Computed values

When LiErP$_4$O$_{12}$ (C2/c) is calculated with r2SCAN, the electron mass (at 11° from the normal to the bc plane) is 0.51 m_e, the electron mass (along b) is 0.52 m_e and the electron mass (at 11° from c) is 0.57 m_e.